Task: estimate the PET-OMat-S (machine-learned potential) result for V$_{\mathrm{Si}}^{0}$ (site 2 of 3) in Ti$_{3}$ZrSi$_{3}$Ge (Pm, #6) (32-atom cell, from the pure elements).
Answer: ΔE$_{f}$ 2.05 eV

Task: estimate the GGA-PBEsol result for Cr$_{\mathrm{i}}^{0}$ in FeCrO$_{3}$ (R$\bar{3}$, #148) (40-atom cell, from the pure elements) (remark: doubtful).
Answer: ΔE$_{f}$ 0.69 eV

Q: What does PET-MAD-S 1.6 (machine-learned potential) give for Te$_{\mathrm{S}}^{0}$ in Zn$_{4}$Te$_{2}$SeS (P$\bar{4}$2m, #111) (32-atom cell, from the pure elements)?
A: The ΔE$_{f}$ is 0.67 eV.

Q: What does PET-OMat-S (machine-learned potential) give for V$_{\mathrm{Cr}}^{0}$ in CrTiN$_{2}$ (P4/mmm, #123) (32-atom cell, from the pure elements)?
A: The ΔE$_{f}$ is 0.10 eV.

Task: estimate the GGA-PBE result for Al$_{\mathrm{i}}^{0}$ in AlScN$_{2}$ (P3m1, #156) (48-atom cell, from the pure elements).
Answer: ΔE$_{f}$ 4.63 eV

Task: estimate the r²SCAN result for a neutral P vacancy in chalcopyrite ZnGeP2 (I-42d) (32-atom cell, from the pure elements).
Answer: ΔE$_{f}$ 2.29 eV

Task: estimate the RPBE result for v$_{\mathrm{Ge}}^{0}$ in A15 V$_{3}$Ge (32-atom cell, V-rich) (remark: doubtful: it includes the strain energy of another functional's geometry).
Answer: ΔE$_{f}$ 2.90 eV

Task: estimate the GGA-PBEsol result for a neutral Al vacancy in AgAl (P-6m2) (36-atom cell, Al-rich) (remark: doubtful: it includes the strain energy of another functional's geometry).
Answer: ΔE$_{f}$ 0.21 eV

Q: What does MACE-MPA-0 (machine-learned potential) give for V$_{\mathrm{Sb}}^{0}$ in PdPtSbBi (P3m1, #156) (36-atom cell, from the pure elements)?
A: The ΔE$_{f}$ is 1.65 eV.

Q: What does GGA-PBEsol give for V$_{\mathrm{B}}^{0}$ in AlBN$_{2}$ (Pm, #6) (32-atom cell, from the pure elements)?
A: The ΔE$_{f}$ is 5.09 eV.

Task: estimate the GGA-PBEsol result for a neutral P vacancy (next to 1 Mo, 4 Ta and 1 W) in Ta2WMoP4 (Amm2) (24-atom cell, from the pure elements).
Answer: ΔE$_{f}$ 3.94 eV

Task: estimate the MACE-MPA-0 (machine-learned potential) result for V$_{\mathrm{O}}^{0}$ (next to 1 Hf and 1 Zr) in ZrHf$_{3}$O$_{8}$ (I$\bar{4}$2m, #121) (24-atom cell, from the pure elements).
Answer: ΔE$_{f}$ 5.77 eV

Task: estimate the GGA-PBEsol result for V$_{\mathrm{Au}}^{0}$ in aurous oxide in the cuprite structure (24-atom cell, Au-rich).
Answer: ΔE$_{f}$ -0.51 eV

Task: estimate the SevenNet-l3i5+D3(BJ) (machine-learned potential) result for O$_{\mathrm{i}}^{0}$ in ZnCdMgO$_{3}$ (P2$_{1}$/m, #11) (24-atom cell, from the pure elements).
Answer: ΔE$_{f}$ 1.71 eV

Q: What does GGA-PBE give for V$_{\mathrm{O}}^{0}$ (next to 1 Ge) in Zr$_{2}$GeSiO$_{8}$ (I$\bar{4}$, #82) (24-atom cell, from the pure elements)?
A: The ΔE$_{f}$ is 3.62 eV.

Task: estimate the PET-MAD-S 1.6 (machine-learned potential) result for Sb$_{\mathrm{Bi}}^{0}$ in a sheet of BiSbSeTe$_{2}$ (35-atom cell, from the pure elements).
Answer: ΔE$_{f}$ 0.31 eV